Computed values

PBE predicts that SrPbTi2O6 (Fm-3m) has a cell volume per atom of 12.4 Å^3/atom.

rigid-ion Morse (force field) gives O6 Sr2 Ti1 Zr1 (P4mm, #99) (remark: doubtful) a cell volume per atom of 13.3 Å^3/atom.